Simulation summary

Crystal; Space group; Functional; Remark; Enthalpy of formation [eV/atom]
monoclinic Cd10SeSTe8; Pm, monoclinic; PBE; doubtful: it relaxed to a cell whose proportions differ from the given one's by over 8%; -0.48
rhombohedral La4HfZr3O14; R-3m, rhombohedral; revPBE; doubtful: it includes the strain energy of another functional's geometry; -3.53
tetragonal CaB2C2; I4/mcm, tetragonal; PBEsol; -; -0.35
monoclinic Ti2GeSi3; C2, monoclinic; SevenNet-l3i5 (machine-learned potential); -; -0.54
PtNiGeSi; P21/m; PBEsol; -; -0.56
Y2In2Sc4Al3GaN12; C2; PBEsol; doubtful: it includes the strain energy of another functional's geometry; -1.21
orthorhombic Lu2Co5RuB4; Cmmm, orthorhombic; PBEsol; -; -0.55
cubic LiMg3Ag4; Im-3m, cubic; PET-OMat-S (machine-learned potential); -; -0.25